SCAN gives macedonite (PTO) (remark: doubtful: it includes the strain energy of another functional's geometry) an energy difference ΔE with respect to the Pm-3m phase of -26.79 meV per atom.